Calculated properties

Task: estimate the r2SCAN meta-GGA result for La2GeSiO7 (Cm).
Answer: lowest optical phonon at the zone centre (negative if imaginary) 54.77 cm⁻¹, mean electronic relative permittivity 3.267 and long-wavelength refractive index (mean over directions) 1.807

Task: estimate the PET-MAD-S 1.6 (machine-learned potential) result for ordered InP$_{0.625}$Sb$_{0.375}$ (Pm, No. 6).
Answer: lowest optical phonon at the zone centre (negative if imaginary) 34.79 cm⁻¹

Q: What does DFT (PBE) give for SrHgPBr (Pmm2) (+2% uniaxial strain along [001], other dimensions held)?
A: The lowest optical phonon at the zone centre (negative if imaginary) is 32.85 cm⁻¹.

Task: estimate the PBE+D3(BJ) result for HfTiCl8 (P2).
Answer: lowest optical phonon at the zone centre (negative if imaginary) 41.77 cm⁻¹ and mean electronic relative permittivity 3.541

Q: What does MACE-MPA-0 (machine-learned potential) give for Mg$_{2}$SiO$_{4}$ (P-3m1, No. 164) (uniaxial ε_[0001] = +2%, ε$_{⊥}$ = 0)?
A: The lowest optical phonon at the zone centre (negative if imaginary) is 133.5 cm⁻¹.

Q: What does DFT (PBEsol) give for ordered KTa$_{0.5}$Nb$_{0.5}$O$_{3}$ (P4/mmm, No. 123)?
A: The lowest optical phonon at the zone centre (negative if imaginary) is -166.9 cm⁻¹.

Task: estimate the PBE+D3(BJ) result for delta-GaSe (-1.2% (0001) biaxial strain).
Answer: lowest optical phonon at the zone centre (negative if imaginary) 12.81 cm⁻¹

Q: What does MACE-MPA-0 (machine-learned potential) give for InAlSb2 (R3m) (+0.75% biaxial strain in the (0001) plane)?
A: The lowest optical phonon at the zone centre (negative if imaginary) is 40.70 cm⁻¹.

Q: What does PET-OMAD-S (machine-learned potential) give for Sn$_{3}$GePb$_{3}$ (Cm, No. 8)?
A: The lowest optical phonon at the zone centre (negative if imaginary) is 17.20 cm⁻¹.

Q: What does GFN1-xTB (tight binding) give for ordered GaP$_{0.5}$As$_{0.25}$Sb$_{0.25}$ (Pmm2, No. 25)?
A: The lowest optical phonon at the zone centre (negative if imaginary) is 44.59 cm⁻¹.

Task: estimate the PET-OMAD-S (machine-learned potential) result for cubic LaH$_{2}$.
Answer: lowest optical phonon at the zone centre (negative if imaginary) 607.8 cm⁻¹

Task: estimate the PET-MAD-S 1.6 (machine-learned potential) result for Ti$_{3}$Mo$_{3}$Si$_{4}$ (Amm2, No. 38).
Answer: lowest optical phonon at the zone centre (negative if imaginary) 113.7 cm⁻¹

Task: estimate the DFT (PBEsol) result for ordered AlP$_{0.5}$As$_{0.5}$ (R3m, No. 160) (-1.5% (0001) biaxial strain).
Answer: lowest optical phonon at the zone centre (negative if imaginary) 83.18 cm⁻¹ and mean electronic relative permittivity 8.852

Q: What does PBE+D3(BJ) give for MoWS2Te2 (P-6m2) (+0.75% biaxial strain in the (0001) plane)?
A: The lowest optical phonon at the zone centre (negative if imaginary) is 29.70 cm⁻¹.

Q: What does PET-MAD-S 1.6 (machine-learned potential) give for Cs$_{3}$ClBr$_{2}$ (P-6m2, No. 187)?
A: The lowest optical phonon at the zone centre (negative if imaginary) is 33.60 cm⁻¹.

Q: What does MACE-MPA-0 (machine-learned potential) give for ordered Zr$_{0.5}$Hf$_{0.5}$Si (Pm, No. 6)?
A: The lowest optical phonon at the zone centre (negative if imaginary) is 70.26 cm⁻¹.

Task: estimate the GFN1-xTB (tight binding) result for SiGe (R-3m).
Answer: lowest optical phonon at the zone centre (negative if imaginary) 65.08 cm⁻¹

Q: What does MACE-MPA-0 (machine-learned potential) give for ThCd2 (P6/mmm)?
A: The lowest optical phonon at the zone centre (negative if imaginary) is 63.21 cm⁻¹.

Q: What does SevenNet-0 (machine-learned potential) give for Sc2InAlO6 (R3)?
A: The lowest optical phonon at the zone centre (negative if imaginary) is 153.1 cm⁻¹.

Task: estimate the MACE-MPA-0 (machine-learned potential) result for FeIr$_{2}$Sn$_{3}$ (Cmmm, No. 65).
Answer: lowest optical phonon at the zone centre (negative if imaginary) 29.52 cm⁻¹

Task: estimate the DFT (PBE) result for defect chalcopyrite CdAl$_{2}$Te$_{4}$.
Answer: lowest optical phonon at the zone centre (negative if imaginary) 50.92 cm⁻¹, mean electronic relative permittivity 7.987 and long-wavelength refractive index (mean over directions) 2.826

Q: What does SevenNet-l3i5 (machine-learned potential) give for RbNaSe (F-43m)?
A: The lowest optical phonon at the zone centre (negative if imaginary) is 95.40 cm⁻¹.

Q: What does GFN1-xTB (tight binding) give for ordered In$_{0.5}$Ga$_{0.5}$N (P3m1, No. 156) (-1.2% axial strain in the [0001] direction)?
A: The lowest optical phonon at the zone centre (negative if imaginary) is 77.70 cm⁻¹.

Q: What does PET-OMat-S (machine-learned potential) give for CrBC (P-6m2)?
A: The lowest optical phonon at the zone centre (negative if imaginary) is -189.8 cm⁻¹.